{"formula": "atomic F on the mixed Co/Si-terminated CoSi(100) surface", "xc": "rev-vdW-DF2", "d_min(F–Si), adsorbate F to surface Si [Å]": 1.64}
{"formula": "gas-phase dissociative ionization e⁻ + MoO2(OMe) → MoO(OMe)⁺ + O + 2 e⁻", "xc": "B2GP-PLYP-D3(BJ)//ωB97X-D3(BJ)", "remark": "not checked against measurements", "thermodynamic energy threshold E_thr at 0 K [eV]": 14.11}
{"formula": "an isolated pair of neutral P and K atoms", "case": "lowest electronic state found, positive if the K end is positive", "xc": "scalar-relativistic r2SCAN", "dipole at 1.6 Å internuclear separation [D]": 5.65, "dipole at 1.8 Å internuclear separation [D]": 6.13, "dipole at 2 Å internuclear separation [D]": 6.63, "dipole at 2.2 Å internuclear separation [D]": 7.29, "dipole at 2.4 Å internuclear separation [D]": 8.11, "dipole at 2.6 Å internuclear separation [D]": 8.94}
{"formula": "bare (-111) surface of monoclinic HfO2", "case": "surface O atom (bonded to H and 2 Hf; donating an H bond to F; 0.1 Å above the adsorbate-free surface's top heavy atom) beside reacted HF (split into F (on Hf) and H (on O)), adsorbed at an areal density of 0.76/nm²", "xc": "HSE06 ΔSCF on r2SCAN+rVV10 geometries", "remark": "its lab check passed, but had no case like this; other products may be lower", "O 1s BE (vs. E_vac of the adsorbate-free surface, one-point calibration to experiment) [eV]": 536.80, "ΔBE(O 1s) vs. the substrate peak [eV]": 1.32}
{"formula": "one He atom on free-standing graphene with a divacancy whose 4 rim atoms are replaced by O", "xc": "HSE06-D3(BJ) on r2SCAN+rVV10 geometries", "remark": "r2SCAN+rVV10 missed its lab check on the few such cases measured", "physisorption energy E_phys (negative if exothermic) [eV]": -0.023}
{"formula": "substitutional La_Hf in a Mo(110)/m-HfO2(010)/Mo(110) stack with 5.6 excess O atoms per nm²", "case": "in m-HfO2, 5.3 Å from the outermost atomic plane of the electrode at interface 1, coordinated by 7 O, 9.4×10¹³ cm⁻²", "xc": "HSE06", "remark": "one site in one model", "stable charge state for E_F at the electrode Fermi level [e]": -1, "Bader electron transfer from the defect to the electrode": -0.41, "shortest bond distance from the La atom, to a neighboring O [Å]": 2.24, "Bader charge on La [e]": 2.18}
{"formula": "displacement of one H2O from aqueous [In(H2O)6]³⁺ by S2O3²⁻ to form [In(S2O3)(H2O)5]⁺", "case": "ligand, in any protonation state: thiosulfate", "xc": "ωB97M-V/SMD//B3LYP-D4 with no outer waters", "remark": "this method missed its lab check; the method's mean absolute error on like measurements is 8.1 log units", "base-10 logarithm of the binding constant K at 25 °C": 17.9, "ΔG°_rxn(25 °C) [kJ mol⁻¹]": -102.2}
{"formula": "reaction 1/2 [RhCl(PF3)2]2(g) + 3/2 SiH2Cl2(g) → RhSi(s) + 2 PF3(g) + 1/2 SiCl2(g) + 3 HCl(g)", "xc": "CCSD(T) with measured sublimation enthalpies and rev-vdW-DF2's formation energy of the solid", "change in enthalpy on reaction, ΔH, at 298 K [eV]": 1.39}
{"formula": "two-atom system of uncharged Br and Rb in free space", "case": "lowest-energy state found, classical scattering from the repulsive branch, as a function of c.m. collision energy", "xc": "scalar-relativistic Hartree-Fock", "remark": "not checked against measurements", "momentum-transfer cross section at 100 eV [Å²]": 5.06, "momentum-transfer cross section at 300 eV [Å²]": 2.94, "momentum-transfer cross section at 1000 eV [Å²]": 1.50, "momentum-transfer cross section at 3000 eV [Å²]": 0.789}
{"formula": "RuCp2 adsorbed on Ge(100)-(2×1), with one H on each dimer atom", "case": "molecular adsorption, coverage 0.78 nm⁻²", "xc": "ωB97M-V//r2SCAN+rVV10", "remark": "not checked against measurements", "E_ad (negative values indicate attraction to the surface) [eV]": -0.66}
{"formula": "In-Ga-Zn oxide (amorphous, 1:2:1 metal atomic ratio)", "case": "O atom (neighbours Ga at 1.89 Å (which has 4 O), In at 2.14 Å (6 O), In at 2.18 Å (5 O), In at 2.47 Å (6 O)), defect-free quenched configuration #4, spectral broadening 1 eV, measured ZnO peak used as the energy calibration standard", "xc": "r2SCAN with half a core hole", "remark": "not checked against measurements; a learned potential made the glass", "σ_peak (O K-edge absorption, 1st of 3 peaks) [Mb]": 0.96, "O K-edge XAS peak cross-section (peak 2 of 3) [Mb]": 1.09, "σ_peak (O K-edge XAS, peak 3 of 3) [Mb]": 1.22}
{"formula": "pristine Ru(0001)", "case": "reaction Ru(acac)2(CO)2 → Ru(acac)(CO)2* + acac* (Ru(acac)2(CO)2 = bis(acetylacetonato)dicarbonylruthenium) at a full inhibitor layer of (dimethylamino)trimethylsilane (bound by SiMe3(NMe2) → SiC5H14N* + ½ H2; 1.9 per nm²), A = 1.57 nm² per cell", "xc": "optB88-vdW//r2SCAN+rVV10", "remark": "not checked against measurements; from a constrained structure, not a true saddle; the inhibitors move aside, over an unknown barrier", "energy of the transition state with respect to the separated reactants [eV]": 0.13, "E_TS − E_IS, with the adsorbed state as initial state (IS) [eV]": 1.20, "change in transition-state energy due to the inhibitor (inhibited − uninhibited, most favorable site on each) [eV]": 2.74}
{"formula": "hydrogen-terminated Si0.5Ge0.5(100) (2×1 reconstruction, one hydrogen atom at each end of every dimer)", "case": "band of the Ge-H stretch of GeH bonded to Ge and two Si (one mode per cell) at the reacting site after the step Si-H* + MoO2Cl2 → Si-MoO2Cl* + HCl, in-plane cell area of 1.2 nm²", "xc": "rev-vdW-DF2", "remark": "one random arrangement of the alloy; the product may have lower forms", "harmonic normal-mode frequency [cm^-1]": 2014}
{"formula": "FeB-type titanium monosilicide", "xc": "r2SCAN", "remark": "not checked against measurements", "ballistic conductance per unit area across the (111) plane [×10¹⁵ S/m²]": 0.243, "direction-averaged specific Sharvin conductance [×10¹⁵ S/m²]": 0.240}
{"formula": "O-doped GaN (P63mc, 2.08% of N sites substituted, 9.2×10²⁰ cm⁻³)", "case": "periodic dopants in charge state q = 0, undoped lattice parameters from r2SCAN, w/o SOC", "xc": "LAK on r2SCAN geometries", "remark": "not checked against measurements", "ε_F − ε_c for rigid undoped-host bands at matched electron concentration [eV]": 1.134, "DOS(E_F) of the pristine host under equivalent rigid-band electron doping [per eV per cm³]": 1.7e+21}
{"formula": "AlMe2(OiPr) adsorbed on amorphous Al2O3 with 7.2 OH per nm²", "case": "molecular adsorption, coverage 0.90 nm⁻²", "xc": "r2SCAN+rVV10", "remark": "one small patch, and a learned potential made the glass; the surface is metastable, as it has a lower form; a bond of the surface opens", "d_min(Al_ads-O_surf) [Å]": 1.90, "d_min(O_ads-Al_surf) [Å]": 1.88, "largest change in Al-O bond length on adsorption [Å]": 0.188, "largest change in C-O bond length on adsorption [Å]": 0.042, "largest change in Al-C bond length on adsorption [Å]": 0.027}